## rutile-type TiO<sub>2</sub> with 2 substitutional Al on the Ti sublattice and 1 vacancy on the O sublattice per 12-formula-unit cell, one special quasirandom structure, stress-free
r²SCAN+rVV10 results
remark: not checked against measurements
energy relative to 0.833 rutile TiO2 + 0.083 corundum Al2O3: 163.7 meV per formula unit